crystal & space group & functional & result \\
\hline
rhombohedral MoW₂N₃ & R32 & HSE12s & elastic constant C33 812.7 GPa; elastic constant C44 151.8 GPa; Poisson's ratio (Hill average) 0.294; longitudinal speed of sound in a polycrystal 7.043 km/s; transverse speed of sound in a polycrystal 3.807 km/s; elastic Debye temperature 589.3 K \\
tetragonal MgCdRh₂N₂ & P4/mmm & PBEsol & elastic constant C33 660.1 GPa; elastic constant C44 34.98 GPa; Poisson's ratio (Hill average) 0.342; longitudinal speed of sound in a polycrystal 5.358 km/s; transverse speed of sound in a polycrystal 2.628 km/s; elastic Debye temperature 370.4 K \\
La2CoGa & R3m & PBEsol & elastic constant C33 25.79 GPa; elastic constant C44 30.13 GPa; Poisson's ratio (Hill average) 0.311; longitudinal speed of sound in a polycrystal 2.804 km/s; transverse speed of sound in a polycrystal 1.468 km/s; elastic Debye temperature 172.2 K \\
trigonal Sn₂Sc₂S₅ & P3̄m1 & rVV10 & elastic constant C33 59.34 GPa; elastic constant C44 12.36 GPa; Poisson's ratio (Hill average) 0.306 \\
tetragonal YSc₃Zn₄ & P4/mmm & PBEsol & elastic constant C33 113.4 GPa; elastic constant C44 61.66 GPa; Poisson's ratio (Hill average) 0.270; longitudinal speed of sound in a polycrystal 5.055 km/s; transverse speed of sound in a polycrystal 2.838 km/s; elastic Debye temperature 352.6 K \\
tetragonal Ba₂TaO₄ & I4/mmm & PBEsol & elastic constant C33 214.9 GPa; elastic constant C44 39.31 GPa; Poisson's ratio (Hill average) 0.304; longitudinal speed of sound in a polycrystal 5.120 km/s; transverse speed of sound in a polycrystal 2.719 km/s; elastic Debye temperature 361.6 K \\
rhombohedral Al₂BiSe & R3̄m & rev-vdW-DF2 & elastic constant C33 81.30 GPa; elastic constant C44 31.28 GPa; Poisson's ratio (Hill average) 0.303; longitudinal speed of sound in a polycrystal 3.819 km/s; transverse speed of sound in a polycrystal 2.029 km/s; elastic Debye temperature 234.4 K \\
In2GaAlAs4 & P-4m2 & PBEsol & elastic constant C33 90.29 GPa; elastic constant C44 42.23 GPa; Poisson's ratio (Hill average) 0.279; Vickers hardness (empirical estimate) 4.919 GPa; longitudinal speed of sound in a polycrystal 4.557 km/s; transverse speed of sound in a polycrystal 2.522 km/s \\
hexagonal Hf₃N & P6₃22 & HSE06 & elastic constant C33 323.9 GPa; elastic constant C44 89.13 GPa; Poisson's ratio (Hill average) 0.267; longitudinal speed of sound in a polycrystal 4.671 km/s; transverse speed of sound in a polycrystal 2.632 km/s; elastic Debye temperature 335.9 K \\
Ag4NiAu & P4/mmm & HSE06 & elastic constant C33 125.0 GPa; elastic constant C44 49.84 GPa; Poisson's ratio (Hill average) 0.367; longitudinal speed of sound in a polycrystal 3.604 km/s; transverse speed of sound in a polycrystal 1.650 km/s; elastic Debye temperature 218.0 K \\
rhombohedral CdIn₂SiO₆ & R3 & PBEsol & elastic constant C33 218.6 GPa; elastic constant C44 48.65 GPa; Poisson's ratio (Hill average) 0.336; longitudinal speed of sound in a polycrystal 6.064 km/s; transverse speed of sound in a polycrystal 3.013 km/s; elastic Debye temperature 446.7 K \\
trigonal Lu₃Sb₂S & P3̄m1 & PBEsol & elastic constant C33 122.4 GPa; elastic constant C44 70.15 GPa; Drude plasma energy (mean over directions) 3.568 eV; Drude plasma energy (in the basal plane) 3.967 eV; Drude plasma energy (along c) 2.593 eV; resistivity times mean free path, ρλ (mean over directions) 25.94 10⁻¹⁶ Ω m² \\
Pt5Al & P-62m & PBEsol & elastic constant C33 358.6 GPa; elastic constant C44 50.57 GPa; Poisson's ratio (Hill average) 0.391; longitudinal speed of sound in a polycrystal 4.261 km/s; transverse speed of sound in a polycrystal 1.802 km/s; elastic Debye temperature 246.8 K \\
tetragonal Rb₂LiZrOF₅ & I4mm & PBEsol & elastic constant C33 44.01 GPa; elastic constant C44 24.85 GPa; Poisson's ratio (Hill average) 0.302; longitudinal speed of sound in a polycrystal 3.839 km/s; transverse speed of sound in a polycrystal 2.046 km/s; elastic Debye temperature 274.6 K \\
tetragonal ordered Mg₀.₅Cd₀.₅O & I4̄2d & PBEsol & elastic constant C33 123.6 GPa; elastic constant C44 50.15 GPa; Poisson's ratio (Hill average) 0.377; longitudinal speed of sound in a polycrystal 5.465 km/s; transverse speed of sound in a polycrystal 2.426 km/s; elastic Debye temperature 339.7 K \\
tetragonal Ru₃AgCu₂ & P4/mmm & PBEsol & elastic constant C33 256.6 GPa; elastic constant C44 99.36 GPa; Drude plasma energy (mean over directions) 6.727 eV; Drude plasma energy (in the basal plane) 7.756 eV; resistivity times mean free path, ρλ (mean over directions) 5.036 10⁻¹⁶ Ω m²; resistivity times mean free path, ρλ (in the basal plane) 3.850 10⁻¹⁶ Ω m² \\